Calculated properties

At the HSE06 hybrid DFT level, As substituting for Se (site 1 of 5) in TaW3Se5Te3 (space group P3m1) (1 in 15) shows a density of states within about 0.4 eV of the Fermi level of 0.272 states/eV per atom.